{"compound": "Fe2Si2O7", "space_group": "C2/m", "method": "r2SCAN+U", "ρ [g/cm³]": 3.94, "energy above the lowest-energy combination of other phases [meV atom⁻¹]": 42}
{"compound": "Gd2GaHf3N3(001)", "space_group": "C2/m", "method": "r2SCAN meta-GGA", "workfunction [eV]": 2.38}